Within rev-vdW-DF2, a bilayer of WSSe (S-W-Se from the bottom) on WSSe (Se-W-S from the bottom) sliding from AbA BcB to AbA CaC stacking (under a vertical pressure of 2 GPa, sites lettered from the bottom, anions in capitals) (remark: the same calculation in r2SCAN+rVV10 missed its lab check; sensitive to the choice of valence shells) is found to have a shear domain wall thickness in the FK model of 3.07 nm.

Within optB86b-vdW, an antiparallel bilayer of Bi2SeTe2 sliding from AbCaB CbAcB to AbCaB AcBaC stacking (sites lettered from the bottom, anions in capitals) (remark: the same calculation in r2SCAN+rVV10 missed its lab check; sensitive to the choice of valence shells) is found to have a shear domain wall thickness in the FK model of 3.34 nm.

Within DFT-LDA, a parallel GaSe homobilayer undergoing a sliding-induced stacking transition from AbbA BccB to AbbA CaaC (at +2% biaxial strain, sites lettered from the bottom, anions in capitals) (remark: the same calculation in r2SCAN+rVV10 missed its lab check) is found to have a shear domain wall thickness in the FK model of 3.87 nm.